Simulation summary

SiH₃N(CH₃)₂* on Si-terminated tetragonal MoSi₂(112) with I* preadsorbed at 5.6 nm⁻², 1.24 nm² cell by rev-vdW-DF2 (remark: the surface itself rearranges; the layer rearranges into a higher form than its reference, and a lower one may exist; the search may have missed a lower arrangement of the layer) -> shortest N–Si bond length between adsorbate and surface 1.99 Å, C–N bond distance in the adsorbate 1.50 Å, N–Si bond distance in the adsorbate 1.85 Å, maximum Si-H bond length within the adsorbate 1.49 Å